Q: What does r²SCAN give for ScPdCu (space group Cmcm)?
A: The L* is 73, the redness (a*) is 7, the b* is 2 and the colour coordinate C* (CIELAB) is 8.